Calculated properties

Formula  Symmetry  System  Method  Remark  Result
YRuZn₂  I4/mmm, no. 139  -  DFT (PBEsol)  -  DOS near E_F (about ±0.4 eV) 0.368 states/eV per atom
(100)-oriented Ba₆Au₂Al surface  Fmmm, no. 69  11.4 Å slab  DFT-LDA  -  calculated bandgap 0.00 eV
SrMg2F6  P-31m  -  SevenNet-0 (machine-learned potential)  -  bulk modulus 63 GPa
(100)-oriented ordered In₀.₅Al₀.₅S surface  C2, no. 5  15.0 Å slab  optB88-vdW  -  E_vac − E_CBM 3.48 eV
YSc2In3N6  P4mm  neutral Sc vacancy (site 1 of 2), 48-atom cell, from the pure elements  DFT (r2SCAN)  -  energy of formation 9.68 eV
RuCo₄In₃  P4/mmm, no. 123  -  PBEsol+DMFT  -  highest long-lived on-site d-electron moment in the paramagnetic (PM) phase 0.868 Bohr magnetons; maximum short-time (τ = 0) d-shell moment 1.607 Bohr magnetons; QP mass enhancement 2.223
InGaNSb  Pmn21  (100) surface, 7.6 Å film  DFT (r2SCAN)  -  E_vac − E_CBM 4.01 eV
FeCo4Ni2Pd  Pm  -  PET-OMat-S (machine-learned potential)  -  mean atomic volume 11.6 Å³/atom
(001)-oriented Ta₅WMo₆ surface  Immm, no. 71  6.8 Å slab  DFT (r2SCAN)  -  DOS near E_F (about ±0.2 eV) 1.048 states/eV per atom
Cd₅HgTe₆  P31m, no. 157  -  Stillinger-Weber (force field)  -  transverse elastic wave velocity in the polycrystal 1.744 km/s; elastic Debye temperature θ_D 179.3 K
InSbTe₂  P2₁/m, no. 11  atomically thin sheet, 2 ML  DFT-LDA  -  calculated bandgap 0.00 eV
Ba₆Sr₂Pd  Fm3̄m, no. 225  point defect V_Sr⁰, 36 atoms per supercell, pure elements as reference  DFT (PBEsol)  doubtful  energy of formation 0.91 eV